Computed values

* Ta₂Mn₃Os in R-3m, No. 166: DFT (r2SCAN) states at Fermi level with spin-orbit coupling 0.81 per eV per atom, cohesive energy with spin-orbit coupling 5.62 eV/atom
* W₂NiIr in Pmm2, No. 25: DFT (r2SCAN) electrons per atom (filled shells, W 5d) 5.0, band centre from the Fermi level (filled shells, W 5d) -2.95 eV, electrons per atom (filled shells, Ni 3d) 8.8, band centre from the Fermi level (filled shells, Ni 3d) -2.17 eV, electrons per atom (filled shells, Ir 5d) 7.8, band centre from the Fermi level (filled shells, Ir 5d) -3.86 eV
* Sc₅HfNi₆ in Immm, No. 71: DFT (r2SCAN) bulk modulus 122 GPa
* SrSb5 in C2/m: r2SCAN+rVV10 absorption of a small sphere in water (400 to 700 nm) 12 μm²/μm³, absorption of a small sphere in water (700 to 1350 nm) 3.3 μm²/μm³
* Sc₄GaGeO in Cmcm, No. 63: DFT (r2SCAN) mean Bader basin volume (Sc) 12.1 Å³, mean Bader basin volume (Ga) 33.9 Å³, mean Bader basin volume (Ge) 34.1 Å³, mean Bader basin volume (O) 11.7 Å³
* Ba₂Ag₅In₃ in Ibam, No. 72: DFT (r2SCAN) electrons per atom (filled shells, Ba 5p) 6.0, band centre from the Fermi level (filled shells, Ba 5p) -13.99 eV, electrons per atom (filled shells, Ag 4d) 9.8, band centre from the Fermi level (filled shells, Ag 4d) -4.96 eV, electrons per atom (filled shells, In 5s) 1.5, band centre from the Fermi level (filled shells, In 5s) -5.51 eV
* C₁₅H₁₈N₂O₂S in P-1, No. 2: r2SCAN+rVV10 electron mass (at 13° from a) 10 m_e, electron mass (at 13° from the normal to the ac plane) 38 m_e
* LaRhIr₂Al₄ in R-3m, No. 166: DFT (r2SCAN) interband ε2 (0.5 eV) 37, interband ε2 (0.75 eV) 40, interband ε2 (1 eV) 33, interband ε2 (1.25 eV) 26, interband ε2 (1.5 eV) 19, interband ε2 (2 eV) 15
* Ba₃CdGe₂O₈ in P-3m1, No. 164: DFT (r2SCAN) formation energy -2.43 eV per atom
* Pd₈Bi₂As in P4/mmm, No. 123: DFT (r2SCAN) electrons per atom (filled shells, As 4s) 1.6, band centre from the Fermi level (filled shells, As 4s) -12.31 eV, electrons per atom (filled shells, As 4p) 3.4, band centre from the Fermi level (filled shells, As 4p) -5.07 eV
* Sc₂Ni₂Ag in P4/mbm, No. 127: DFT (r2SCAN) field gradient Vzz (Sc) 2.50 ×10²¹ V/m², field gradient's asymmetry (Sc) 0.03, quadrupole coupling size (Sc) 13.3 MHz, highest NQR line (Sc) 2.85 MHz, field gradient Vzz (Ni) 5.02 ×10²¹ V/m², field gradient's asymmetry (Ni) 0.11
* Hg₂AsCl in Pmma, No. 51: r2SCAN+rVV10 electrons per atom (filled shells, Cl 3p) 5.7, band centre from the valence band top (filled shells, Cl 3p) -2.18 eV
* příbramite (copper antimony diselenide) in Pnma, No. 62: r2SCAN+rVV10 electron mass within layers 0.44 m_e, electron density of states mass 1.4 m_e, effective density of conduction states at 300 K 4.1e+19 per cm³, distance to the next conduction band 0.00 eV, hole mass 1.7 m_e, hole mass within layers 1.5 m_e
* M'-fergusonite europium tantalate: DFT (r2SCAN) electron density of states mass 21 m_e, effective density of conduction states at 300 K 2.4e+21 per cm³, distance to the next conduction band of its spin 3.54 eV, hole mass 9.3 m_e, hole density of states mass 9.4 m_e, effective density of valence states at 300 K 7.3e+20 per cm³
* In₇Ga₂ in P-31m, No. 162: DFT (r2SCAN) wavelength (dip in reflectance) 660 nm, reflectance (dip in reflectance) 75 %
* MnCuAs in Pnma: hybrid DFT (HSE06) calculated band gap 0.37 eV